Computed values

compound, system, functional, remark, result
atomic H on the stepped Rh(211) surface, "1.4 H atoms/nm², most stable site", BEEF-vdW on rescaled rev-vdW-DF2 geometries, the same calculation in rev-vdW-DF2 missed its lab check on pure metals, hydrogen adsorption energy E_ads referenced to gas-phase 1/2 H2 (negative values are exothermic) -0.38 eV
atomic C on the W(100) surface, "1.2 C atoms/nm², most stable site", RPBE on rescaled rev-vdW-DF2 geometries, the same calculation in rev-vdW-DF2 missed its lab check on pure metals, C adsorption energy relative to gas-phase CH4 − 2 H2 (negative = exothermic) 0.08 eV
C adsorbed on Al-terminated Al3Ta(110), lowest-energy site at a coverage of 1.4 C/nm², r2SCAN+rVV10 on rescaled rev-vdW-DF2 geometries, the same calculation in rev-vdW-DF2 missed its lab check on pure metals, C adsorption energy relative to gas-phase CH4 − 2 H2 (negative = exothermic) 2.94 eV
one H2O molecule on free-standing monolayer h-BN with a pyrene-shaped 16-atom pore (four fused rings) whose 10 edge atoms are each terminated by one H, "side-asymmetric relaxed defect, upper side defined by convention", r2SCAN+rVV10, r2SCAN+rVV10 missed its lab check on the few such cases measured, "adsorption energy E_ads (upper-face physisorbed state, negative if bound) -0.360 eV"
"one H2O molecule on free-standing graphene with a 16-atom hole (four rings, fused as in pyrene) whose 10 rim atoms each carry one F", -, HSE06-D3(BJ) on r2SCAN+rVV10 geometries, r2SCAN+rVV10 missed its lab check on the few such cases measured, adsorption energy E_ads in the physisorbed state (negative when bound) -0.192 eV
"one N2 molecule on suspended single-layer 1H-WS2 containing an S divacancy made of one vacancy per face, as close together as possible", -, r2SCAN+rVV10, r2SCAN+rVV10 missed its lab check on the few such cases measured; the molecule can also react with the sheet, adsorption energy E_ads in the physisorbed state (negative when bound) -0.149 eV
adsorbate-free GaSb(110), "reaction As4(g) → As4* (adsorption of a growth species), 1.58 nm² slab cell", RPBE//r2SCAN+rVV10, not checked against measurements, adsorption energy E_ads (negative if bound) 0.18 eV
H-terminated InN(000-1), "reaction GaCH3(g) → GaCH3* (adsorption of a growth species), fractional H surface coverage 0.75, slab supercell with 1.30 nm² surface area per side", r2SCAN+rVV10, not checked against measurements, adsorption energy E_ads (negative if bound) -1.65 eV